Computed values

Compound, Space group, Functional, Result
PtCu3Au2, "Cmmm, no. 65", DFT (r2SCAN), "ħω_p (intraband, unscreened) 6.70 eV; smallest principal Drude plasma energy ħω_p 6.48 eV; quasi-static Q_LSPR (−ε1/ε2) at 633 nm 0.75; solar absorptance αs (opaque) 31 %; daylight transmittance of a 10 nm film 29 %; hyperbolic bandwidth 0.00 eV"
MnIn2F8, "C2/m, no. 12", r2SCAN+U, me* 0.51 m0
MgRuGa, "I4mm, no. 107", DFT (r2SCAN), magnitude of the Ru quadrupole coupling constant 40.3 MHz; max. NQR freq. (Ru) 12.1 MHz; EFG Vzz (Ga) 4.50 ×10²¹ V/m²; Ga quadrupolar asymmetry parameter ηQ 0.00; magnitude of the Ga quadrupole coupling constant 18.6 MHz; max. NQR freq. (Ga) 9.30 MHz
Mn2Ni3Al, "P-3m1, no. 164", DFT (r2SCAN), nearest-neighbour Ni–Al distance 2.49 Å; nearest-neighbour Mn–Ni distance 2.50 Å
Ni10Ga3Al3, "Pm, no. 6", DFT (r2SCAN), average Bader charge of Ni -0.67 e; average Bader charge of Ga 0.25 e; average Bader charge of Al 1.97 e
Ag3PtI2Br6, "C2/m, no. 12", r2SCAN+rVV10, V/N 27.7 A^3/atom
C16H12BrNO, P-1, r2SCAN+rVV10, me* 6.50 m0
C8H12CdN8O4, "P21/c, no. 14", r2SCAN+rVV10, N 2p PDOS per atom integrated over occupied states 3.3; N 2p-band center vs. VBM (occupied states) -4.19 eV; H 1s PDOS per atom integrated over occupied states 0.5; H 1s-band center vs. VBM (occupied states) -6.70 eV